Calculated properties

| compound | symmetry | method | B_0 [GPa] |
|---|---|---|---|
| VWS2Se2 | P-3m1 | rVV10 | 52 |